LAK predicts that HfMoS$_4$ in Pm (with the lattice vectors of WMoS$_4$) has a density of states within about 0.2 eV of the Fermi energy of 0.408 states/eV per atom.
DFT (PBE) gives AgCuBi$_2$ in Immm a density of states within about 0.2 eV of the Fermi energy of 0.425 states/eV per atom and a ⟨v$_F$⟩ of 8.087 10⁵ m/s.
MS2 gives MgCu$_3$O$_4$ in P$\bar{4}$3m (16 GPa) a density of states within about 0.2 eV of the Fermi energy of 0.509 states/eV per atom, a spin polarization near the Fermi level of -83.68 % and a largest atomic spin magnetic moment of 0.648 Bohr magnetons.
DFT (PBEsol) gives NaLiNbSe$_2$ in P3m1 a density of states within about 0.2 eV of the Fermi energy of 0.448 states/eV per atom.
DFT (PBEsol) predicts that W$_2$NiCuAl$_4$ in P4/mmm has a density of states within about 0.2 eV of the Fermi energy of 0.828 states/eV per atom.
DFT (PBEsol) gives HfTa$_3$Si$_4$ in Pmm2 a density of states within about 0.2 eV of the Fermi energy of 0.445 states/eV per atom.
rSCAN gives ZrWSe5 in I4mm (at 6 GPa) (remark: doubtful) a density of states within about 0.2 eV of the Fermi energy of 0.497 states/eV per atom.
DFT (PBE) predicts that NbRh in Pmma has a density of states within about 0.2 eV of the Fermi energy of 1.027 states/eV per atom and a ⟨v$_F$⟩ of 3.988 10⁵ m/s.
DFT (PBE) predicts that BaAl$_4$ in I4/mmm (under biaxial strain of -1.5% in the (100) plane) has a density of states within about 0.2 eV of the Fermi energy of 0.269 states/eV per atom, a total energy per atom referenced to zero strain of 3.711 meV atom⁻¹ and an average in-plane stress (σ$_{xx}$ + σ$_{yy}$)/2 (tensile > 0) of -1.710 GPa.
r2SCAN meta-GGA predicts that a nanosheet of NbWS$_4$ (biaxial in-plane strain ε = +1.5%) has a density of states within about 0.2 eV of the Fermi energy of 0.372 states/eV per atom, a total energy per atom referenced to zero strain of 7.049 meV atom⁻¹ and a mean normal membrane stress (tension positive) of 2.399 N/m.
AM05 predicts that NbMoN$_2$ in P$\bar{3}$m1 (under biaxial strain of +2% in the (0001) plane) has a density of states within about 0.2 eV of the Fermi energy of 0.399 states/eV per atom, a ⟨v$_F$⟩ of 5.833 10⁵ m/s, a total energy per atom referenced to zero strain of 17.86 meV atom⁻¹ and an average in-plane stress (σ$_{xx}$ + σ$_{yy}$)/2 (tensile > 0) of 13.10 GPa.
PW91 gives Ag5InSnSb in Pmm2 (+3% biaxial strain in the (001) plane, other dimensions held) a density of states within about 0.2 eV of the Fermi energy of 0.346 states/eV per atom, a total energy per atom referenced to zero strain of 14.54 meV atom⁻¹ and an average in-plane stress (σ$_{xx}$ + σ$_{yy}$)/2 (tensile > 0) of 3.436 GPa.
DFT-LDA gives a nanosheet of GeSc$_2$Se$_2$Te$_2$ (biaxial in-plane strain ε = +1%) a density of states within about 0.2 eV of the Fermi energy of 0.289 states/eV per atom.
optB88-vdW gives TiSnSe$_4$ in P2/m (under biaxial strain of -1% in the (100) plane) a density of states within about 0.2 eV of the Fermi energy of 0.302 states/eV per atom.
DFT (PBEsol) gives Fe2PdNiB4 in Pm (remark: doubtful) a density of states within about 0.2 eV of the Fermi energy of 0.302 states/eV per atom.
DFT (PBEsol) predicts that Ta$_2$NbC$_3$ in I4/mmm has a density of states within about 0.2 eV of the Fermi energy of 0.280 states/eV per atom, a Voigt–Reuss–Hill shear modulus of 217.4 GPa, a Young's modulus (Voigt–Reuss–Hill average) of 536.7 GPa, a C$_{11}$ of 622.6 GPa, a C$_{12}$ of 277.3 GPa and a C$_{13}$ of 121.4 GPa.